DFT results

ZnTa2O6 [P42/mnm], Ge substituting for Ta, 1 in 8
functional: HSE06
computed max. energy gap near E$_{F}$: 4.329 eV
computed energy separation between the highest filled and lowest empty states: 0.000 eV
expt.: undoped ZnTa2O6 (Pbcn): band gap 4.36 eV

H6PNO4 [I-42d]
functional: PBE0
computed max. energy gap near E$_{F}$: 8.266 eV
computed energy separation between the highest filled and lowest empty states: 8.266 eV
expt.: optical gap 6.8 eV (approximate one-photon absorption edge)

monoclinic Li$_{3}$SbNi$_{2}$O$_{6}$ [C2/m], neutral Li self-interstitial, periodic cell with 36 atoms
functional: r2SCAN+rVV10
computed max. energy gap near E$_{F}$: 1.525 eV
computed energy separation between the highest filled and lowest empty states: 0.000 eV

ScCrS3 [R-3], neutral Sc vacancy, 30-atom cell
functional: mBEEF
computed max. energy gap near E$_{F}$: 0.966 eV
computed energy separation between the highest filled and lowest empty states: 0.143 eV

monoclinic La$_{2}$Cl$_{5}$At [Pm], neutral La vacancy (next to 1 At and 8 Cl), periodic cell with 32 atoms
functional: HSE06
computed max. energy gap near E$_{F}$: 2.853 eV
computed energy separation between the highest filled and lowest empty states: 0.000 eV
largest atomic spin magnetic moment: 0.903 μB

Mg2Zn6S7Se [Pm], P substituting for S (site 1 of 7), 1 in 14
functional: HSE06
remark: doubtful
computed max. energy gap near E$_{F}$: 1.699 eV
total spin magnetic moment of the cell: 1 μB
largest atomic spin magnetic moment: 0.299 μB

tetragonal GeSe$_{2}$ [I-42d], Mo substitutional on Ge, 1-in-10 replacement
functional: HSE06
computed max. energy gap near E$_{F}$: 1.315 eV
computed energy separation between the highest filled and lowest empty states: 1.315 eV
expt.: undoped GeSe2 (amorphous): optical gap 2.2 eV (optical absorption)

ZnGeN2 [R3m]
functional: PBE0
computed max. energy gap near E$_{F}$: 1.244 eV
computed energy separation between the highest filled and lowest empty states: 1.244 eV
expt.: ZnGeN2 (orthorhombic, Pna21): band gap 3.3 eV (direct)